Within r2SCAN, Tl3AgH4 (space group Imm2) is found to have a median photon energy hν for optical transitions of 3.012 eV.
Cr$_2$CoGaO$_6$ (space group R3) was studied in r2SCAN (remark: doubtful: the cells may be in different spin or electronic states, so their differences needn't come from the stated change), where its a equals 5.001 Å and its cell parameter along the c axis equals 13.47 Å.
Within r2SCAN, In substituting for Ta in L12 TaRh3 (space group Pm-3m) (1 in 8) is found to have a density of states N(E) averaged over approximately E$_F$ ± 0.4 eV of 0.625 states/eV per atom.
a KMgSbCl$_6$(11$\bar{2}$0) slab (space group P312) (film thickness 13.4 Å) was studied in HSE06, where its calculated energy band gap equals 4.31 eV.
Within PBEsol, ordered YSe$_{0.25}$S$_{1.75}$ (space group P1) is found to have a polycrystalline P-wave velocity of 5.295 km s⁻¹, a S-wave velocity of the polycrystalline material of 2.656 km s⁻¹ and a Θ$_D$ (elastic) of 313.9 K.
an InCrO$_2$(11$\bar{2}$0) slab (space group R$\bar{3}$m) (film thickness 4.5 Å) was studied in r2SCAN, where its density of states N(E) averaged over approximately E$_F$ ± 0.2 eV equals 0.293 states/eV per atom, its DOS spin polarization near E$_F$ equals 68.86 % and its maximum spin magnetic moment on a single atom equals 2.529 μB.
Mg$_2$Zn$_4$S$_5$N (space group Cm) (short dopant–dopant distance) was studied in HSE06, where its calculated largest energy gap near the Fermi level equals 2.959 eV and its calculated HOMO-LUMO gap equals 0.000 eV.
Within r2SCAN, ZrNiGa (space group P$\bar{6}$2m) is found to have a density of states N(E) averaged over approximately E$_F$ ± 0.2 eV of 0.334 states/eV per atom.
A substitutional W impurity at the Ta site (WTa) in TaRuPt$_2$ (space group P4/mmm) (1/8 substitution) was studied in r2SCAN, where its a equals 3.858 Å, its cell parameter along the c axis equals 4.049 Å, its average nearest-neighbor distance at the 12-coordinate dopant site equals 2.753 Å and its volumetric strain based on volume per atom equals -0.212 %.
Within LDA, ordered Hf$_{0.5}$Zr$_{0.5}$Se$_3$ (space group P$\bar{1}$) is found to have a calculated energy band gap of 0.31 eV.
Within PBEsol, a substitutional Pb impurity at the Al site (PbAl) (site 1 of 3) in Ca$_2$MgAg$_3$Al$_4$ (space group C222) (1/12 substitution) is found to have a density of states N(E) averaged over approximately E$_F$ ± 0.4 eV of 0.477 states/eV per atom.
A substitutional Cu impurity at the Si site (CuSi) in Heusler-type trimanganese silicide (1/8 substitution) was studied in r2SCAN (remark: doubtful: the cells may be in different spin or electronic states, so their differences needn't come from the stated change), where its density of states N(E) averaged over approximately E$_F$ ± 0.4 eV equals 0.654 states/eV per atom, its DOS spin polarization near E$_F$ equals -22.70 %, its net magnetic moment of the simulation cell (spin only) equals 70.42 μB and its maximum spin magnetic moment on a single atom equals 3.317 μB.
Cl substituting for S (3-fold site) in KMo6S8 (space group R-3) (1 in 16) was studied in SOGGA, where its density of states N(E) averaged over approximately E$_F$ ± 0.4 eV equals 0.524 states/eV per atom.
Within HSE06, a substitutional Lu impurity at the Mo site (LuMo) in MoP$_2$ (molybdenum diphosphide) (space group Cmc2$_1$) (1/12 substitution) is found to have a density of states N(E) averaged over approximately E$_F$ ± 0.4 eV of 0.167 states/eV per atom.
A neutral Nb-on-Br antisite (site 1 of 3) in Cs5Nb2S4Br9 (space group Immm) (40-atom cell, from the pure elements) was studied in r2SCAN, where its ΔE$_f$ equals 9.10 eV.
Within r2SCAN, a CaTl$_3$(111) slab (space group Pm$\bar{3}$m) (film thickness 11.0 Å) is found to have an E$_{vac}$ − E$_F$ of 3.60 eV.